Co adatom on Si-terminated fluorite CoSi2(311), ideal cut, lowest-energy termination by PBEsol (remark: the same calculation in r2SCAN missed its lab check on pure metals' adatoms; its lowest form is Si vacancy plus Si adatom plus Co adatom; this ideal face wouldn't be stable in equilibrium) => migration barrier (along [0-11]) 1.50 eV, activation energy of diffusion, formation plus migration (along [0-11], stoichiometric crystal at 300 °C) 2.09 eV, migration barrier counted from the lowest metastable state on its path (along [0-11]) 1.49 eV, saddle-point energy relative to the unreconstructed defect (along [0-11]) 1.50 eV
4H-SiC in P63mc, no. 186, migration of the Ga_Si–Va_Si pair, path: the lowest for long-range travel within one plane, charge -1 by r2SCAN (remark: the pair may not be bound; not checked against measurements) => migration barrier 4.81 eV